Calculations on the gas-phase reaction AuMe3(C2H4) → AuMe3 + C2H4 with PBE0-D3(BJ) (remark: this method missed its lab check) yield a ΔH_diss(298 K) of the bond of 80.6 kJ/mol and a ΔS_rxn at 298 K and 1 bar of 182 J/(mol K). With r2SCAN-D4//PBE0-D3(BJ), we obtain for the gas-phase reaction Ta(NH2)5 → Ta(NH2)4 + NH2 (remark: not checked against measurements) a ΔH_diss(298 K) of the bond of 342.5 kJ/mol.